First-principles data

Calculations on rhombohedral Ta4Co7Ag (R-3m) (-2% [1-100] uniaxial strain) with HSE06 yield a magnetic moment of 1.3 μB per atom. With r2SCAN, we obtain for tetragonal Mg2HgZn2S5 (I-4m2) a hole mass (harmonic mean over directions) of 0.635 m_e. With vdW-DF-C09, we obtain for rock-salt RbF (Fm-3m) (+2% uniaxial strain along [001], other dimensions held) an energy relative to the unstrained cell of 1.804 meV/atom and a uniaxial stress, positive in tension of 1.341 GPa. With PBEsol, we obtain for HMnOI (Pmc21) (-3% biaxial strain in the (010) plane) a hole mass (harmonic mean over directions) of 0.500 m_e, a largest spin moment on one atom of 4.346 μB, an energy relative to the unstrained cell of 7.902 meV/atom and a mean in-plane stress, positive in tension of -2.660 GPa. Calculations on monoclinic Hf4Pt3Pd (Pm) with SevenNet-0 (machine-learned potential) yield a bulk modulus of 158 GPa. With r2SCAN, we obtain for orthorhombic ordered W0.75Mo0.25Si2 (Cmmm) a volume of 13 Å³ per atom. With OFR2, we obtain for rhombohedral perovskite LaGaO3 ([0001], [1-100] shear strain component = +1.8%) a calculated band gap of 3.7 eV. In experiments on unstrained LaGaO3 (orthorhombic perovskite, Pnma), the band gap is 4.4 eV. Calculations on trigonal Nb2Pt3S4Se6 (P3m1) with HSE06+D3(BJ) yield a density of states within about 0.4 eV of the Fermi level of 0.248 states/eV per atom. Calculations on monoclinic Cu2HgZrS2Te2 (C2) with r2SCAN yield a mean distance from the Zr site to its 4 nearest neighbours of 2.608 Å. With r2SCAN, we obtain for trigonal CrTi2SiC4 (P3m1) a volume of 12 Å³ per atom. Calculations on Zr4Cu (C2/m) with PET-OMAD-S (machine-learned potential) yield a formation energy of -0.1 eV per atom. With HSE06, we obtain for tetragonal Rh3Ni3Ru2Al8 (P4/mmm) (P4/mmm configuration, 83% heteroatomic pairs) (remark: doubtful: it includes the strain energy of another functional's geometry) an energy relative to the P4/mmm order with 50% unlike pairs of 24.44 meV/atom.